NiAg2Sr2O2Se2 (I4/mmm) by r2SCAN => average net Bader charge per Ag atom 0.24 e, average net Bader charge per Sr atom 1.54 e, average net Bader charge per Ni atom 1.11 e, average net Bader charge per O atom -1.38 e, average net Bader charge per Se atom -0.97 e
MgCaTe2 (Pmmn) by r2SCAN+rVV10 => hole effective mass along the b axis 0.42 m₀, hole effective mass along c 0.65 m₀, hole mass along the a-axis 0.80 m₀